{"formula": "conversion of [Cu(H2O)6]²⁺ to dissolved [Cu(C6H4O2)(H2O)2] in water with uptake of one C6H4O2²⁻ and loss of 4 H2O", "case": "ligand, in any protonation state: catecholate", "xc": "PBE0-D3(BJ)/SMD//B3LYP-D4 with no outer waters", "remark": "the same calculation in ωB97M-V/SMD missed its lab check; the method's mean absolute error on like measurements is 8.8 log units; a ligand is largely a radical, so the oxidation state is only formal", "log10 of the binding constant at 25 °C": 29.7}
{"formula": "ligand-exchange equilibrium [Sn(H2O)5]²⁺ + C2H8N2 ⇌ [Sn(C2H8N2)(H2O)2]²⁺ + 3 H2O in water", "case": "ligand, in any protonation state: ethylenediamine", "xc": "PBE0-D3(BJ)/SMD//B3LYP-D4 with 12 explicit outer waters", "remark": "the same calculation in ωB97M-V/SMD missed its lab check; the method's mean absolute error on like measurements is 2.2 log units; a structure keeps a stray imaginary mode", "log10 of the binding constant at 25 °C": 7.0}
{"formula": "complex formation in water ([Ag(H2O)5]⁺ + Cl⁻ ⇄ [AgCl(H2O)2] + 3 H2O)", "xc": "ωB97M-V/SMD//B3LYP-D4 with no outer waters", "remark": "this method missed its lab check; the method's mean absolute error on like measurements is 8.1 log units; a structure keeps a stray imaginary mode", "log10 of the binding constant at 25 °C": 12.7, "standard Gibbs energy of reaction at 25 °C [kJ/mol]": -72.3}
{"formula": "the aqueous equilibrium [Fe(H2O)6]³⁺ + C4H5NO4²⁻ ⇌ [Fe(C4H5NO4)(H2O)3]⁺ + 3 H2O", "case": "ligand, in any protonation state: iminodiacetate", "xc": "LC-ωPBE-D3(BJ)/SMD//B3LYP-D4 with no outer waters", "remark": "the same calculation in ωB97M-V/SMD missed its lab check; the method's mean absolute error on like measurements is 8.8 log units", "log10 of the binding constant at 25 °C": 37.7}
{"formula": "the aqueous equilibrium [Fe(H2O)6]²⁺ + C5H7O2⁻ ⇌ [Fe(C5H7O2)(H2O)4]⁺ + 2 H2O", "case": "ligand, in any protonation state: acetylacetonate", "xc": "ωB97M-V/SMD//B3LYP-D4 with no outer waters", "remark": "this method missed its lab check; the method's mean absolute error on like measurements is 8.1 log units", "log10 of the binding constant at 25 °C": 14.8, "standard Gibbs energy of reaction at 25 °C [kJ/mol]": -84.7}
{"formula": "reaction [Co(H2O)6]²⁺ + H2PO2⁻ ⇌ [Co(H2PO2)(H2O)5]⁺ + H2O in aqueous solution", "case": "ligand, in any protonation state: hypophosphite", "xc": "PBE0-D3(BJ)/SMD//B3LYP-D4 with 12 explicit outer waters", "remark": "the same calculation in ωB97M-V/SMD missed its lab check; the method's mean absolute error on like measurements is 2.2 log units", "log10 of the binding constant at 25 °C": 4.0}
{"formula": "aqueous equilibrium [Co(H2O)6]²⁺ + P2O7⁴⁻ ⇌ [Co(P2O7)(H2O)4]²⁻ + 2 H2O", "case": "ligand, in any protonation state: pyrophosphate", "xc": "r2SCAN-D4/SMD//B3LYP-D4 with no outer waters", "remark": "the same calculation in ωB97M-V/SMD missed its lab check; the method's mean absolute error on like measurements is 8.8 log units", "log10 of the binding constant at 25 °C": 28.9}
{"formula": "the aqueous equilibrium [AgCl(H2O)2] + Cl⁻ ⇌ [AgCl2]⁻ + 2 H2O", "xc": "r2SCAN-D4/SMD//B3LYP-D4 with no outer waters", "remark": "the same calculation in ωB97M-V/SMD missed its lab check; the method's mean absolute error on like measurements is 8.8 log units", "log10 of the binding constant at 25 °C": 11.9}
{"formula": "[Ga(H2O)6]3+ + Br- = [GaBr(H2O)5]2+ + H2O (aqueous)", "xc": "ωB97M-V/SMD//B3LYP-D4 with 12 explicit outer waters plus a DLPNO-CCSD(T) correction found without them", "remark": "the same calculation in ωB97M-V/SMD missed its lab check; the method's mean absolute error on like measurements is 2.3 log units", "log10 of the binding constant at 25 °C": -0.9}
{"formula": "reaction of [Zn(H2O)6]²⁺ with C4H4O6²⁻ in water to give [Zn(C4H4O6)(H2O)5] and H2O", "case": "ligand, in any protonation state: L-tartrate", "xc": "LC-ωPBE-D3(BJ)/SMD//B3LYP-D4 with no outer waters", "remark": "the same calculation in ωB97M-V/SMD missed its lab check; the method's mean absolute error on like measurements is 8.8 log units", "log10 of the binding constant at 25 °C": 7.8}
{"formula": "aqueous equilibrium [Fe(CN)4(H2O)2]⁻ + CN⁻ ⇌ [Fe(CN)5(H2O)]²⁻ + H2O", "case": "ligand, in any protonation state: cyanide", "xc": "r2SCAN-D4/SMD//B3LYP-D4 with no outer waters", "remark": "the same calculation in ωB97M-V/SMD missed its lab check; the method's mean absolute error on like measurements is 8.8 log units", "log10 of the binding constant at 25 °C": 15.9}
{"formula": "reaction [Fe(H2O)6]³⁺ + C4H4O6²⁻ ⇌ [Fe(C4H4O6)(H2O)4]⁺ + 2 H2O in aqueous solution", "case": "ligand, in any protonation state: L-tartrate", "xc": "r2SCAN-D4/SMD//B3LYP-D4 with no outer waters", "remark": "the same calculation in ωB97M-V/SMD missed its lab check; the method's mean absolute error on like measurements is 8.8 log units", "log10 of the binding constant at 25 °C": 26.2}
{"formula": "reaction of aqueous Cu(CN)(H2O)3 with CN⁻ to form Cu(CN)2(H2O)2⁻ and H2O", "case": "ligand, in any protonation state: cyanide", "xc": "ωB97M-V/SMD//B3LYP-D4 with 12 explicit outer waters", "remark": "this method missed its lab check; the method's mean absolute error on like measurements is 1.8 log units", "log10 of the binding constant at 25 °C": 9.9, "standard Gibbs energy of reaction at 25 °C [kJ/mol]": -56.3}
{"formula": "the aqueous equilibrium [Ru(H2O)6]²⁺ + NH3 ⇌ [Ru(NH3)(H2O)5]²⁺ + H2O", "xc": "ωB97M-V/SMD//B3LYP-D4 with 12 explicit outer waters plus a DLPNO-CCSD(T) correction found without them", "remark": "the same calculation in ωB97M-V/SMD missed its lab check; the method's mean absolute error on like measurements is 2.3 log units; a structure keeps a stray imaginary mode", "log10 of the binding constant at 25 °C": 9.7}
{"formula": "[Cu(H2O)4]⁺(aq) + HS⁻(aq) ⇌ [Cu(HS)(H2O)](aq) + 3 H2O", "case": "ligand, in any protonation state: sulfide", "xc": "ωB97M-V/SMD//B3LYP-D4 with 12 explicit outer waters plus a DLPNO-CCSD(T) correction found without them", "remark": "the same calculation in ωB97M-V/SMD missed its lab check; the method's mean absolute error on like measurements is 2.3 log units", "log10 of the binding constant at 25 °C": 14.6}
{"formula": "the aqueous equilibrium [Ga(H2O)6]³⁺ + C4H4O5²⁻ ⇌ [Ga(C4H4O5)(H2O)3]⁺ + 3 H2O", "case": "ligand, in any protonation state: L-malate", "xc": "PBE0-D3(BJ)/SMD//B3LYP-D4 with 12 explicit outer waters", "remark": "the same calculation in ωB97M-V/SMD missed its lab check; the method's mean absolute error on like measurements is 2.2 log units", "log10 of the binding constant at 25 °C": 9.9}
{"formula": "reaction [Co(H2O)6]²⁺ + CH2N5⁻ ⇌ [Co(CH2N5)(H2O)5]⁺ + H2O in aqueous solution", "case": "ligand, in any protonation state: 5-aminotetrazolate", "xc": "ωB97M-V/C-PCM//B3LYP-D4 with no outer waters", "remark": "the same calculation in ωB97M-V/SMD missed its lab check", "log10 of the binding constant at 25 °C": 7.6}
{"formula": "the aqueous equilibrium [Ru(H2O)6]³⁺ + C10H12N2O8⁴⁻ ⇌ [Ru(C10H12N2O8)(H2O)]⁻ + 5 H2O", "case": "ligand, in any protonation state: ethylenediaminetetraacetate", "xc": "r2SCAN-D4/SMD//B3LYP-D4 with no outer waters", "remark": "the same calculation in ωB97M-V/SMD missed its lab check; the method's mean absolute error on like measurements is 8.8 log units", "log10 of the binding constant at 25 °C": 78.5}
{"formula": "substitution of C5H5N for H2O in aqueous [Zn(H2O)6]²⁺ to form [Zn(C5H5N)(H2O)5]²⁺", "case": "ligand, in any protonation state: pyridine", "xc": "ωB97M-V/SMD//B3LYP-D4 with 12 explicit outer waters plus a DLPNO-CCSD(T) correction found without them", "remark": "the same calculation in ωB97M-V/SMD missed its lab check; the method's mean absolute error on like measurements is 2.3 log units", "log10 of the binding constant at 25 °C": 3.6}
{"formula": "formation of the neutral aqueous complex [NiF2(H2O)4] from [NiF(H2O)5]⁺ and F⁻ with release of H2O", "xc": "r2SCAN-D4/SMD//B3LYP-D4 with 12 explicit outer waters", "remark": "the same calculation in ωB97M-V/SMD missed its lab check; the method's mean absolute error on like measurements is 1.9 log units", "log10 of the binding constant at 25 °C": -1.0}
{"formula": "reaction [Fe(H2O)6]³⁺ + C6H5O⁻ ⇌ [Fe(C6H5O)(H2O)5]²⁺ + H2O in aqueous solution", "case": "ligand, in any protonation state: phenolate", "xc": "PBE0-D3(BJ)/SMD//B3LYP-D4 with no outer waters", "remark": "the same calculation in ωB97M-V/SMD missed its lab check; the method's mean absolute error on like measurements is 8.8 log units; a ligand is largely a radical, so the oxidation state is only formal", "log10 of the binding constant at 25 °C": 25.1}
{"formula": "[Cu(H2O)4]⁺(aq) + C2H3N4⁻(aq) ⇌ [Cu(C2H4N4)(OH)](aq) + 3 H2O", "case": "ligand, in any protonation state: 3-amino-1,2,4-triazole", "xc": "r2SCAN-D4/SMD//B3LYP-D4 with 12 explicit outer waters", "remark": "the same calculation in ωB97M-V/SMD missed its lab check; the method's mean absolute error on like measurements is 1.9 log units", "log10 of the binding constant at 25 °C": 11.8}
{"formula": "aqueous ligand substitution [MnF2(H2O)4] + F⁻ → [MnF3(H2O)3]⁻ + H2O", "xc": "r2SCAN-D4/SMD//B3LYP-D4 with no outer waters", "remark": "the same calculation in ωB97M-V/SMD missed its lab check; the method's mean absolute error on like measurements is 8.8 log units", "log10 of the binding constant at 25 °C": 10.0}
{"formula": "reaction of aqueous Mn(HO2)2(H2O)4 with HO2⁻ to form Mn(HO2)3(H2O)3⁻ and H2O", "case": "ligand, in any protonation state: peroxide", "xc": "r2SCAN-D4/SMD//B3LYP-D4 with 12 explicit outer waters", "remark": "the same calculation in ωB97M-V/SMD missed its lab check; the method's mean absolute error on like measurements is 1.9 log units", "log10 of the binding constant at 25 °C": 1.1}
{"formula": "[Sn(NH3)4]²⁺ + NH3 = [Sn(NH3)5]²⁺ (aqueous)", "xc": "ωB97M-V/SMD//B3LYP-D4 with 12 explicit outer waters plus a DLPNO-CCSD(T) correction found without them", "remark": "the same calculation in ωB97M-V/SMD missed its lab check; the method's mean absolute error on like measurements is 2.3 log units", "log10 of the binding constant at 25 °C": 0.1}
{"formula": "the aqueous equilibrium [Ni(NH2OH)2(H2O)4]²⁺ + NH2OH ⇌ [Ni(NH2OH)3(H2O)3]²⁺ + H2O", "case": "ligand, in any protonation state: hydroxylamine", "xc": "PBE0-D3(BJ)/SMD//B3LYP-D4 with 12 explicit outer waters", "remark": "the same calculation in ωB97M-V/SMD missed its lab check; the method's mean absolute error on like measurements is 2.2 log units", "log10 of the binding constant at 25 °C": 2.8}
{"formula": "reaction [Cr(H2O)6]³⁺ + C3H3N2⁻ ⇌ [Cr(C3H4N2)(OH)(H2O)4]²⁺ + H2O in aqueous solution", "case": "ligand, in any protonation state: imidazole", "xc": "ωB97M-V/C-PCM//B3LYP-D4 with no outer waters", "remark": "the same calculation in ωB97M-V/SMD missed its lab check", "log10 of the binding constant at 25 °C": 37.6}
{"formula": "displacement of H2O from [RuF5(H2O)]⁻ by F⁻ to form [RuF6]²⁻ in water", "xc": "ωB97M-V/SMD//B3LYP-D4 with no outer waters", "remark": "this method missed its lab check; the method's mean absolute error on like measurements is 8.1 log units", "log10 of the binding constant at 25 °C": 13.7, "standard Gibbs energy of reaction at 25 °C [kJ/mol]": -78.2}
{"formula": "formation of the neutral aqueous complex [SnCl2(H2O)2] from [SnCl(H2O)3]⁺ and Cl⁻ with release of H2O", "xc": "PBE0-D3(BJ)/SMD//B3LYP-D4 with 12 explicit outer waters", "remark": "the same calculation in ωB97M-V/SMD missed its lab check; the method's mean absolute error on like measurements is 2.2 log units", "log10 of the binding constant at 25 °C": -1.5}
{"formula": "aqueous equilibrium [GeCl4] + Cl⁻ + H2O ⇌ [GeCl5(H2O)]⁻", "xc": "DLPNO-CCSD(T)/CBS//B3LYP-D4 plus ωB97M-V/SMD solvation with no outer waters", "remark": "the same calculation in ωB97M-V/SMD missed its lab check; the method's mean absolute error on like measurements is 9.5 log units", "log10 of the binding constant at 25 °C": -2.5}
{"formula": "aqueous ligand substitution [VF3(H2O)3] + F⁻ → [VF4(H2O)2]⁻ + H2O", "xc": "ωB97M-V/C-PCM//B3LYP-D4 with no outer waters", "remark": "the same calculation in ωB97M-V/SMD missed its lab check", "log10 of the binding constant at 25 °C": 14.0}
{"formula": "reaction [Ni(H2O)6]²⁺(aq) + Cl⁻(aq) ⇌ [NiCl(H2O)5]⁺(aq) + H2O", "xc": "ωB97M-V/SMD//B3LYP-D4 with no outer waters", "remark": "this method missed its lab check; the method's mean absolute error on like measurements is 8.1 log units", "log10 of the binding constant at 25 °C": 8.8, "standard Gibbs energy of reaction at 25 °C [kJ/mol]": -50.5}